Calculated properties

compound; symmetry; case; method; remark; result
A-type Y2O3; P-3m1; (11-20) surface, 5.5 Å film; GGA-PBEsol; -; "average nearest-neighbor distance 2.172 Å; film thickness (nucleus to nucleus) 3.890 Å; minimum interatomic distance 2.082 Å"
PbSiC₂(112̄0); R3m; 6.8 Å thick film; GGA-PBEsol; -; calculated Eg^dir 0.272 eV
TiWN; Cm; Zr substituting for Ti (site 1 of 2), 11.1% Zr; GGA-PBEsol; -; density of electronic states g(E) within roughly 0.4 eV on either side of the Fermi level 0.394 states/eV per atom
SnSeTe(112̄0); P3m1; 4.1 Å thick film; GGA-PBE; doubtful: it includes the strain energy of another functional's geometry; γ_surf 0.33 J/m²
SnSi₅C₆; P3m1; neutral C vacancy (site 4 of 6), 48-atom host supercell, chemical potentials taken from the elemental phases; GGA-PBEsol; -; energy of formation 3.52 eV
ordered BiSbSe₀.₅S₀.₅Te₂; Cm; nanosheet, 3-layer; PBE0@PBE; -; calculated electronic band gap 0.75 eV
TaMoN2; P-3m1; neutral N vacancy, 36-atom cell; GGA-PBEsol; -; "average nearest-neighbor outward relaxation at the defect site 0.016 Å; maximum host-atom displacement 0.019 Å"
ZnCdMgO₃(112̄0); P3m1; 10.1 Å thick film; GGA-PBEsol; -; EA 4.50 eV